[r²SCAN] P1 Re1 Ru1 Si1 (Pmc21): magnetic moment per atom = 0.0 Bohr magnetons per atom
[r2SCAN+rVV10] B1 Bi1 O3 (P6322): magnetic moment per atom = 0.0 Bohr magnetons per atom